Task: estimate the DFT-PBEsol result for the (010) face of BiTeS (C2/m, #12) (d_slab = 4.3 Å).
Answer: ionization energy 4.62 eV

Q: What does DFT (LDA) give for the (001) face of KCl2 (C2/m, #12) (d_slab = 8.8 Å)?
A: The ionization energy is 7.07 eV.

Q: What does DFT-PBEsol give for the (010) face of Tl2Li3Br5 (C2/m, #12) (d_slab = 6.3 Å)?
A: The ionization energy is 6.01 eV.

Task: estimate the TASK result for a free-standing 2D crystal of WSSe.
Answer: ionization energy 5.46 eV

Task: estimate the DFT-PBEsol result for the (010) face of CdRb2SbH (P2_1/m, #11) (d_slab = 9.4 Å).
Answer: ionization energy 2.98 eV

Q: What does DFT-HSE06 give for a free-standing 2D crystal of Bi2Te3?
A: The ionization energy is 5.63 eV.

Q: What does DFT-PBEsol give for the (001) face of scheelite-type ReNaO4 (d_slab = 8.7 Å)?
A: The ionization energy is 8.05 eV.

Q: What does DFT-PBEsol give for the (110) face of ordered SnSe0.25Te0.75 (P2/c, #13) (d_slab = 11.1 Å)?
A: The ionization energy is 4.15 eV.

Q: What does sX-LDA give for the (110) surface of SnS2 (I-42d) (6.1 Å film)?
A: The ionization energy is 7.13 eV.
In the lab, SnS2 (P-3m1) shows an ionisation energy of 6.44 eV (single crystal, 300 K, slight surface contamination, possible band bending, XPS).

Q: What does DFT-PBEsol give for the (010) surface of MgGa2GeO6 (C2/c) (10.4 Å film)?
A: The ionization energy is 7.52 eV.

Task: estimate the r2SCAN+D3(BJ) result for the (11-20) face of GaRbPH (P3m1, #156) (d_slab = 3.9 Å).
Answer: ionization energy 3.53 eV

Task: estimate the sX-LDA result for the (110) face of alpha-MgLiN (F-43m, #216) (d_slab = 8.8 Å).
Answer: ionization energy 4.63 eV

Q: What does DFT-PBEsol give for the (001) face of GdP5 (P2_1/m, #11) (d_slab = 15.5 Å)?
A: The ionization energy is 4.76 eV.

Task: estimate the DFT-HSE06 result for the (10-10) face of Zn6S5Se (P31m, #157) (d_slab = 5.7 Å).
Answer: ionization energy 6.77 eV

Task: estimate the DFT-HSE06 result for the (100) surface of Sr3AsBi (Pmmn) (9.6 Å film).
Answer: ionization energy 4.19 eV

Q: What does DFT (LDA) give for the (101) surface of PbSnSe2 (P4/nmm) (8.0 Å film)?
A: The ionization energy is 4.57 eV.